Simulation summary

Q: What does r2SCAN+rVV10 give for a vacuum-separated ZrO2 (111) slab containing 5 cation planes and constructed from the non-centrosymmetric orthorhombic structure (space group Pca2_1) (polar axis along c, each face with 4 extra O in peroxide form per 46 Å² surface cell) (remark: not checked against measurements)?
A: The mean bond length of peroxide O bound to 3 cations (at the polarization's negative face) is 2.25 Å and the mean Bader charge of peroxide O bound to 3 cations (at the polarization's negative face) is -0.75 e.